Simulation summary

Hf at the hcp Ru Σ7 (21$\bar{3}$0)[0001] symmetric tilt GB, optimal segregation site, A = 0.61 nm² per solute atom
functional: DFT (r2SCAN)
shortest Hf-Ru distance from the solute: 2.72 Å
net Bader charge of the Hf solute: 1.72 e
local magnetic moment of the Hf solute from Hirshfeld analysis: 0.00 μB
Voronoi volume of the Hf solute: 17.5 Å³